DFT results

- bare Mo(110), O atom (bonded to C and Si) of intact adsorbed Si(OEt)4, coverage 0.89 per nm²: r²SCAN ΔSCF on r²SCAN+rVV10 geometries (remark: not checked against measurements; partly dissociated, with a bond stretched by over 18%; the hole is probably overscreened in this small cell) core-level O 1s binding-energy shift (relative to O bonded to C and Si in gaseous Si(OEt)4, after adding the adsorbate-free surface's work function) -0.70 eV, final-state (screening) part of the O 1s shift (relative to O bonded to C and Si in gaseous Si(OEt)4, after adding the adsorbate-free surface's work function) -1.92 eV
- wurtzite AlN (P63mc), O on N's site next to a vacancy of N, charge 0, atom: O with 4 Al at 1.83 to 2.10 Å, part of the defect: HSE06 ΔSCF on r²SCAN geometries (remark: such values missed their lab check) O 1s BE shift referenced to the oxygen-on-nitrogen defect with charge +1 -1.55 eV
- clean Rh(111) surface, O atom (bonded to 3 Rh of the surface) of reacted H2O2 (split into O (on Rh) and H2O (on Rh)), adsorbed at a surface density of 1.01 × 10¹⁴ per cm²: PBEsol ΔSCF on r²SCAN+rVV10 geometries (remark: not checked against measurements; other products may be lower) O 1s core-level shift (CLS) referenced to gas-phase H$_{2}$O$_{2}$ (O bonded to H and O) after addition of the adsorbate-free substrate's work function -5.31 eV
- InGaZnO$_{4}$ (amorphous), O atom (neighbours Ga at 1.88 Å (which has 4 O), Ga at 1.91 Å (4 O), Zn at 2.05 Å (4 O), Zn at 2.23 Å (4 O); 2.73 Å from the defect) at an O vacancy holding two H (charge 0; as two H on metals; the missing O was bonded to 2 Ga and 1 Zn; nearest metals Ga at 1.9 Å, Zn at 2.1 Å, Ga at 2.5 Å, Ga at 3.1 Å and Zn at 3.4 Å): LAK ΔSCF on r²SCAN geometries (remark: not checked against measurements; a learned potential made the glass) O 1s chemical shift in binding energy, referenced to the average of all O sites in the defect-free film 1.22 eV
- α-quartz silica, (C$_\text{O}$–Zr$_\text{Si}$) defect complex, charge +2, atom: O with 1 C at 1.27 Å and 1 Si at 1.73 Å, 1.3 Å from the defect: r²SCAN ΔSCF (remark: such values missed their lab check) O 1s XPS chemical shift relative to the defect-free host 3.47 eV, initial-state O 1s binding-energy shift with respect to the pristine crystal 4.23 eV, ΔE$_{B}$(O 1s) due to final-state effects (vs. the pristine host) -0.76 eV
- rutile titanium dioxide, Hf$_\text{Ti}$ center, charge 0, atom: O with 2 Ti at 1.94 to 1.95 Å and 1 Hf at 2.05 Å, 2.1 Å from the defect: r²SCAN ΔSCF (remark: such values missed their lab check) O 1s XPS chemical shift relative to the defect-free host 0.04 eV, initial-state O 1s binding-energy shift with respect to the pristine crystal -0.15 eV, ΔE$_{B}$(O 1s) due to final-state effects (vs. the pristine host) 0.19 eV
- a-InZnO (In:Zn = 1:2), O atom (neighbours Zn at 2.03 Å (which has 5 O), In at 2.09 Å (3 O), In at 2.11 Å (5 O), Zn at 2.14 Å (4 O); 2.93 Å from the defect) at an O vacancy (charge 0; the missing O was bonded to 3 In and 1 Zn; nearest metals In at 1.2 Å, Zn at 2.1 Å, In at 2.3 Å, In at 3.1 Å and In at 3.2 Å): r²SCAN ΔSCF (remark: not checked against measurements; a learned potential made the glass; the structure isn't a minimum in HSE06) O 1s chemical shift in binding energy, referenced to the average of all O sites in the defect-free film -0.36 eV
- non-crystalline Al$_{2}$O$_{3}$ carrying 7.2 OH per nm² of surface, O atom (bonded to C, and to Al of the surface) of intact adsorbed butanal, adsorbed at a surface density of 0.90 × 10¹⁴ per cm²: HSE06 ΔSCF on r²SCAN+rVV10 geometries (remark: not checked against measurements; one small patch, and a learned potential made the glass; the surface is metastable, as it has a lower form; less sure, as electrons probably drifted into a level that the hole pulls down) core-level O 1s binding-energy shift (relative to O bonded to C in gaseous butanal) 0.60 eV
- amorphous oxide with a metal composition of In:Ga:Zn = 1:1:4, O atom (neighbours Ga at 1.86 Å (which has 4 O), Zn at 1.97 Å (4 O), In at 2.06 Å (5 O)), pristine, quenched model 1: LAK ΔSCF on r²SCAN geometries (remark: not checked against measurements; a learned potential made the glass) O 1s chemical shift in binding energy, referenced to the average of all O sites in the defect-free film 0.07 eV
- amorphous oxide with a metal composition of In:Ga:Zn = 1:2:1, O atom (of a hydroxyl; neighbours Ga at 1.95 Å (which has 3 O), In at 2.14 Å (6 O); H at 1.008 Å; 1.01 Å from the defect) at interstitial H (charge -1; as a hydroxyl; nearest metals Ga at 2.4 Å, In at 2.5 Å, Ga at 2.8 Å, Ga at 2.9 Å and In at 3.0 Å): LAK ΔSCF on r²SCAN geometries (remark: a learned potential made the glass; it may ionize in a larger cell; metals trap two of the electrons, and in HSE06 such forms are almost never as stable as charge +1; includes a lasting rearrangement of the glass; without the cell's charged background, about 0.2 eV higher per unit of positive charge) O 1s chemical shift in binding energy, referenced to the average of all O sites in the defect-free film 0.78 eV
- bixbyite In2O3 (Ia-3), N on O's site next to interstitial H, charge 0, atom: O with 4 In at 2.11 to 2.28 Å, 2.8 Å from the defect: PBEsol ΔSCF on r²SCAN geometries (remark: such values missed their lab check) O 1s XPS chemical shift relative to the defect-free host -0.19 eV
- amorphous oxide with a metal composition of In:Ga:Zn = 1:1:2, O atom (neighbours Zn at 1.93 Å (which has 4 O), In at 2.08 Å (5 O), In at 2.17 Å (6 O); 3.85 Å from the defect) at an O vacancy holding two H (charge 0; as two H on metals; the missing O was bonded to 3 In and 1 Zn; nearest metals In at 2.1 Å, Zn at 2.3 Å, In at 2.5 Å, In at 2.6 Å and Zn at 3.4 Å): HSE06 ΔSCF on r²SCAN geometries (remark: not checked against measurements; a learned potential made the glass; includes a lasting rearrangement of the glass) O 1s chemical shift in binding energy, referenced to the average of all O sites in the defect-free film -0.85 eV
- amorphous HfO$_{2}$ on an amorphous InGaZnO$_{4}$ substrate, O atom (bonded to 1 Zn at 1.96 Å and 2 Hf at 1.98 to 2.36 Å; 2.1 Å into the amorphous HfO2 from the interface) in a stack: HSE06 ΔSCF (remark: atoms' shifts narrowly missed their lab check; one small model of the interface; the band offset between the layers probably has the wrong sign) O 1s chemical shift from the average binding energy in the bulk-like region of the amorphous InGaZnO$_{4}$ -1.09 eV
- Si$_{0.75}$Ge$_{0.25}$(001) channel strained to Si with HfO$_{2}$/SiO$_{2}$ as gate dielectric, O atom (bonded to 2 Si at 1.61 to 1.64 Å with an angle of 124°; 2.4 Å into the amorphous SiO2 from the SiO2/HfO2 interface nearest the channel's lower face) in a stack: HSE06 ΔSCF (remark: atoms' shifts narrowly missed their lab check; one small model of the interface; the alloy is an ordered stand-in) O 1s XPS chemical shift referenced to the mean line in the interior of the amorphous SiO$_{2}$ above the channel -0.21 eV
- a-InGaO (In:Ga = 3:1), O atom (neighbours Ga at 1.87 Å (which has 4 O), Ga at 2.05 Å (5 O), In at 2.10 Å (5 O)), pristine, quenched model 2: HSE06 ΔSCF on r²SCAN geometries (remark: not checked against measurements; a learned potential made the glass) O 1s chemical shift in binding energy, referenced to the average of all O sites in the defect-free film 0.20 eV
- amorphous oxide with a metal composition of In:Ga:Zn = 10:1:1, O atom (neighbours Ga at 1.86 Å (which has 4 O), In at 2.06 Å (5 O), In at 2.17 Å (3 O); 3.22 Å from the defect) at an O vacancy (charge 0; the missing O was bonded to 3 In; nearest metals In at 1.4 Å, In at 2.1 Å, In at 2.2 Å, In at 3.2 Å and In at 3.6 Å): r²SCAN ΔSCF (remark: not checked against measurements; a learned potential made the glass) O 1s chemical shift in binding energy, referenced to the average of all O sites in the defect-free film 0.53 eV
- amorphous oxide with a metal composition of In:Ga:Zn = 2:1:1, O atom (neighbours Zn at 1.99 Å (which has 4 O), In at 2.08 Å (5 O), In at 2.08 Å (5 O); 2.75 Å from the defect) at an O vacancy (charge 0; the missing O was bonded to 1 In and 2 Ga; nearest metals Ga at 1.6 Å, Ga at 1.6 Å, In at 2.1 Å, Zn at 3.2 Å and In at 3.2 Å): LAK ΔSCF on r²SCAN geometries (remark: not checked against measurements; a learned potential made the glass) O 1s chemical shift in binding energy, referenced to the average of all O sites in the defect-free film -0.13 eV
- a-Al$_{2}$O$_{3}$/β-Ga$_{2}$O$_{3}$(-201), O atom (bonded to 3 Al at 1.78 to 1.93 Å; 2.3 Å from the defect's centre; 4.6 Å into the amorphous Al2O3 from the interface) at an O vacancy (charge 0; 5.4 Å into the amorphous Al2O3 from the interface) in a stack: PBEsol ΔSCF on HSE06 geometries (remark: atoms' shifts narrowly missed their lab check; one small model of the interface; the glass has partly ordered; includes this model's interface dipole) core-level O 1s binding-energy shift (relative to the mean line inside the β-Ga2O3 without the defect) -0.49 eV, initial-state part of the O 1s shift (relative to the mean line inside the β-Ga2O3 without the defect) -1.19 eV, final-state (screening) part of the O 1s shift (relative to the mean line inside the β-Ga2O3 without the defect) 0.70 eV
- amorphous oxide with a metal composition of In:Ga:Zn = 3:1:2, O atom (neighbours Ga at 1.89 Å (which has 4 O), Zn at 2.06 Å (6 O), Ga at 2.12 Å (5 O), In at 2.14 Å (5 O)), pristine, quenched model 6: r²SCAN ΔSCF (remark: not checked against measurements; a learned potential made the glass) O 1s chemical shift in binding energy, referenced to the average of all O sites in the defect-free film 0.02 eV
- amorphous Hf$_{0.5}$Zr$_{0.5}$O$_{2}$ on an amorphous SiO$_{2}$ substrate, O atom (bonded to 2 Zr at 1.97 to 2.13 Å and 1 Hf at 2.11 Å; 5.7 Å into the amorphous Hf0.5Zr0.5O2 from the interface) in a stack: r²SCAN ΔSCF on HSE06 geometries (remark: atoms' shifts narrowly missed their lab check; one small model of the interface) O 1s chemical shift from the average binding energy in the bulk-like region of the amorphous Hf$_{0.5}$Zr$_{0.5}$O$_{2}$ 0.36 eV
- monoclinic HfO2(010) between TiN(001) electrodes with 3.7 more O per nm², O atom (bonded to 1 Al at 1.84 Å and 2 Hf at 2.02 to 2.15 Å; bonded to the added Al; 4.1 Å into the monoclinic HfO2(010) from the electrode's outer plane) at Al on Hf's site (3.3 Å into the monoclinic HfO2(010) from the electrode's outer plane) in a stack: r²SCAN ΔSCF (remark: atoms' shifts narrowly missed their lab check; one small model of the interface; the shift's zero is unsure by a few tenths of an eV) O 1s binding energy shift referenced to the average in defect-free monoclinic HfO$_{2}$(010) at 3–5.5 Å from the metal -0.36 eV
- amorphous HfO$_{2}$ on an amorphous In$_{2}$O$_{3}$ substrate, O atom (bonded to 1 H at 0.98 Å and 2 In at 2.05 to 2.15 Å; bonded to the added H; 2.9 Å into the amorphous In2O3 from the interface) at an O vacancy with added 2 H (charge +4; 0.3 Å into the amorphous In2O3 from the interface) in a stack: r²SCAN ΔSCF on HSE06 geometries (remark: atoms' shifts narrowly missed their lab check; one small model of the interface; includes a wider rearrangement of the stack; atoms move off their sites; the passivant doesn't stay bonded at the defect) O 1s core-level shift (CLS) referenced to the same atom in the defect-free cell 2.69 eV
- SiO$_{2}$ on the polar planes of SiC (4H polytype), O atom (bonded to 1 C at 1.45 Å and 1 Si at 1.69 Å with an angle of 118°; 4.1 Å from the defect's centre; 0.5 Å into the amorphous SiO2 from the interface at the C face (000-1) of 4H-SiC) at an O vacancy (charge +2; 1.7 Å into the amorphous SiO2 from the interface at the C face (000-1) of 4H-SiC) in a stack: r²SCAN ΔSCF on HSE06 geometries (remark: atoms' shifts narrowly missed their lab check; one small model of the interface) O 1s core-level shift (CLS) referenced to the same atom in the defect-free cell 0.94 eV
- a-GaZnO (Ga:Zn = 2:1), O atom (neighbours Ga at 1.84 Å (which has 4 O), Ga at 1.86 Å (4 O), Zn at 1.91 Å (4 O)), pristine, quenched model 1: LAK ΔSCF on r²SCAN geometries (remark: not checked against measurements; a learned potential made the glass) O 1s chemical shift in binding energy, referenced to the average of all O sites in the defect-free film 0.31 eV